DFT results

Q: What does r2SCAN give for Au?
A: The bulk modulus B_0 is 155 GPa.
Measurements on it find a bulk modulus of 173 GPa (fcc, 293 K, adiabatic, from elastic moduli).

Task: estimate the rVV10 result for Si4C3Ge (space group P3m1).
Answer: density of states within about 0.2 eV of the Fermi energy 0.206 states/eV per atom

Task: estimate the PBEsol result for WO3 (space group P4/nmm) (-3% biaxial strain in the (110) plane).
Answer: computed min. direct gap 0.449 eV
In the lab, unstrained WO3 (P21/c) shows a smallest direct gap of 3.5 eV (direct optical gap, photoelectrochemical).

Q: What does PBE give for WPt3 (space group No. 139)?
A: The average volume per atom is 15.5 Å³/atom.

Task: estimate the PBEsol result for La2MoN2O2 (space group No. 187).
Answer: net magnetization 0.16 Bohr magnetons per atom

Q: What does TPSS give for Ag3Cu3Pb2 (space group No. 25)?
A: The density of states within about 0.2 eV of the Fermi energy is 0.273 states/eV per atom.

Q: What does LDA give for PbGe (space group No. 166)?
A: The average volume per atom is 26.0 Å³/atom.

Q: What does PBEsol give for NaCO2 (space group P21/c)?
A: The minimum first-shell distance around Na is 2.328 Å and the d_max from Na to its first coordination shell is 2.526 Å.

Q: What does HSE06 give for ordered In0.5Ga0.5P (space group No. 8)?
A: The computed E_g is 1.53 eV.
As measured, In0.5Ga0.5P (phase not stated) has a band gap of 1.86 eV (lattice-matched to GaAs; varies with ordering).

Task: estimate the PBE result for TaNbN (space group No. 129).
Answer: bulk modulus B_0 255 GPa

Q: What does optB88-vdW give for SnC (space group No. 216) (with the lattice vectors of TiC)?
A: The m_e* is 0.29 mₑ.

Task: estimate the PBEsol result for SrNi2Ag3 (space group No. 191).
Answer: lowest Γ-point phonon frequency excluding acoustic modes (imaginary reported as negative) 68.69 cm⁻¹

Q: What does PBE give for ordered In0.75Ga0.25P (space group No. 215)?
A: The ν_H is 0.266, the empirically estimated Vickers hardness is 5.268 GPa, the isotropic aggregate V_P is 4.947 km/s, the shear sound speed (polycrystalline) is 2.792 km/s and the Debye characteristic temperature from elastic data is 316.4 K.

Q: What does PBEsol give for ordered Si0.75Ge0.25O2 (space group No. 148)?
A: The G_H is 199.9 GPa, the Hill Young's modulus E_H is 493.3 GPa, the C11 is 540.3 GPa, the C12 is 159.3 GPa and the C13 is 208.2 GPa.

Q: What does HSE06@PBE give for InGa3Te2Se2 (space group P3m1) (-2.4% biaxial strain in the (0001) plane)?
A: The computed min. direct gap is 1.407 eV.

Task: estimate the PBE result for Nb3WPt4Si4 (space group No. 6).
Answer: density of states within about 0.4 eV of the Fermi energy 0.563 states/eV per atom